Simulation summary

FPSrZn, film, in (100) orientation,, ~8 Å thick, outermost Zn replaced by Ni by GGA-PBE -> density of states within about 0.2 eV of the Fermi energy 0.304 states/eV per atom
Al3InP4 (P-43m) by GGA-PBE -> enthalpy of mixing ΔH_mix from the F-43m end members InP and AlP 12.65 meV atom⁻¹
orthorhombic copper diselenide (Pnnm, orthorhombic), (100) surface plane, film thickness 12.7 Å by revPBE -> density of states within about 0.2 eV of the Fermi energy 0.519 states/eV per atom
Sn2SSe (Pmc21), sheet, 1 layer by rev-vdW-DF2 -> mean distance to the closest neighbouring atom 2.655 angstrom, distance between the outermost atomic planes 2.889 angstrom, lattice parameter along the a axis 4.153 angstrom, b 4.344 angstrom
monoclinic Al8S3Se5 (Pm, monoclinic) by RPBE+D3 -> theoretical largest energy gap near the Fermi level 1.252 eV, theoretical ε(lowest unoccupied) − ε(highest occupied) 1.252 eV
NaCl-type tin(II) selenide, (110) surface plane, film thickness 4.2 Å by GGA-PBEsol -> surface energy σ 0.24 J/m2
monoclinic GeSi (Cm, monoclinic), (010) surface plane, 5.9 Å film with H-terminated surfaces by GGA-PBE (remark: doubtful: it includes the strain energy of another functional's geometry) -> excess energy per unit surface area vs. the bulk and free H2 molecules 0.237 J/m2
trigonal AuCuSn2 (P-3m1, trigonal), (10-10) surface plane, film thickness 3.7 Å by GGA-PBEsol -> surface energy σ 0.71 J/m2